DFT-r2SCAN run on strontium zinc oxide (Pnma), (101)-oriented surface finished: non-dissociative H2 adsorption energy E_ads with the chosen functional = -0.10 eV